We ran LAK on a P dopant on a S site (PS) in CsLaS2 (space group R-3m) (on 1 of 14 sublattice sites) and found that its net spin moment of the cell is 1 μB and its largest spin moment on one atom is 0.326 μB.